Calculated properties

Crystal & Symmetry & System & Functional & Remark & Energy of formation [eV/atom] & lab value \\
\hline
monoclinic S5 Te1 W3 & No. 8 & - & r2SCAN+D3(BJ) & - & -0.81 & - \\
orthorhombic ordered Nb$_2$Se$_{0.5}$S$_{0.5}$ & No. 74 & - & r2SCAN+D3(BJ) & - & -0.72 & - \\
hexagonal Cs1 Mo3 Te3 & No. 176 & - & revTPSS & doubtful: it includes the strain energy of another functional's geometry & -0.54 & - \\
Ta4NbMo5 & P4/mmm & - & r2SCAN+D3(BJ)-ATM+SOC & doubtful: it includes the strain energy of another functional's geometry & -0.19 & - \\
EuCd2Sb2 & P-3m1 & - & HSE06 & doubtful: it includes the strain energy of another functional's geometry & -0.62 & - \\
W3Mo2S6Se4 & Cm & sheet, 1 layer & PET-OMat-S+D3(BJ) (machine-learned potential) & - & -0.73 & - \\
monoclinic Bi4 S1 Se1 Te4 & No. 10 & - & vdW-DF3-opt1 & doubtful: it includes the strain energy of another functional's geometry & -0.31 & - \\
La4Zn2In & R-3m & - & PBEsol & - & -0.23 & - \\
tetragonal Ag2 Cu1 Ta1 Te4 & No. 111 & - & HSE06 & - & -0.37 & - \\
Pd20Ag3Au & I4/mmm & - & HSE06 & doubtful: it includes the strain energy of another functional's geometry & -0.04 & - \\
Sc6Zn2Cd3Si & Amm2 & - & PBEsol & - & -0.40 & - \\
tetragonal C1 Hf2 N1 & No. 141 & - & r2SCAN+D3(BJ)-ATM & - & -1.63 & - \\
Cr4InAlC2 & P-6m2 & - & HSE06 & doubtful: it includes the strain energy of another functional's geometry & 0.46 & - \\
HgZn2SeTe2 & Pm & - & r2SCAN & - & -0.48 & - \\
Ag8Cu & R-3 & - & HSE06 & doubtful: it includes the strain energy of another functional's geometry & 0.03 & - \\
cubic Co8 Ga4 Nb3 Ta1 & No. 221 & - & MACE-MPA-0 (machine-learned potential) & - & -0.32 & - \\
monoclinic Ag1 Cl4 Co1 Cs2 I2 & No. 12 & - & r2SCAN & - & -1.26 & - \\
tetragonal Nb1 Ru3 Ti2 & No. 123 & - & PBEsol & - & -0.57 & - \\
trigonal O1 Pb2 Ti6 & No. 164 & - & SCAN & doubtful: it includes the strain energy of another functional's geometry & -0.82 & - \\
Mn3P & Cmcm & - & r2SCAN+rVV10 & not the ground state; doubtful: it includes the strain energy of another functional's geometry & -0.31 & - \\
orthorhombic Te2 W1 & No. 31 & - & HSE06 & doubtful: it includes the strain energy of another functional's geometry & -0.15 & formation enthalpy = -38 kJ/mol (single crystal, 298.15 K, fluorine combustion calorimetry) \\
wurtz-stannite Cu$_2$ZnSiS$_4$ & - & - & HSE06 & - & -0.71 & - \\
rhombohedral As1 Sn1 & No. 160 & - & PBEsol+D3 & doubtful: it includes the strain energy of another functional's geometry & 0.00 & - \\
tetragonal Rh5 Zn1 & No. 123 & - & optB86b-vdW & doubtful: it includes the strain energy of another functional's geometry & -0.08 & - \\
tetragonal Be1 Hg2 Pb1 S4 & No. 111 & - & optB86b-vdW & - & -0.42 & - \\
PdCuZnAl & F-43m & - & HSE06 & doubtful: it includes the strain energy of another functional's geometry & -0.55 & - \\
rhombohedral Cl6 Cu2 Mo1 & No. 148 & 2D sheet, thickness 1 layer & PET-OMat-S (machine-learned potential) & doubtful: it includes the strain energy of another functional's geometry & -0.85 & - \\
orthorhombic Cd1 S1 Te2 Zn2 & No. 21 & - & HSE06 & doubtful: it includes the strain energy of another functional's geometry & -0.47 & - \\
Y2ScRh3 & Cmmm & - & r2SCAN & - & -0.93 & - \\
triclinic As2 Bi1 Cd2 O10 Sb1 & No. 1 & - & LDA & doubtful: it includes the strain energy of another functional's geometry & -1.51 & - \\
orthorhombic Ba1 Nb2 O6 & No. 55 & - & PBEsol & - & -2.93 & - \\
tetragonal Cu2 Fe4 Ti5 Zr1 & No. 139 & - & r2SCAN & - & -0.11 & - \\